Simulation summary

Compound  System  Functional  Remark  ⁶⁷Zn NMR quadrupolar coupling parameter C_Q [MHz]
a-InGaZnO4 cooled at a rate of 270 × 10¹² K/s  Zn atom (bonded to 5 O at 1.94 to 2.19 Å), quenched structure 8, no defects  r2SCAN with semicore states  such values missed their lab check; a learned potential made the glass  -23.4